{"compound": "Cl impurity at the Σ9 (114)[1-10] symmetric tilt grain boundary in body-centered cubic W", "system": "most energetically favourable site, 1 impurity atom per 0.85 nm²", "method": "r²SCAN", "shortest Cl-W distance from the solute [Å]": 2.34, "Bader charge of the Cl solute [e]": -0.94, "Voronoi volume of the Cl solute [Å³]": 14.9}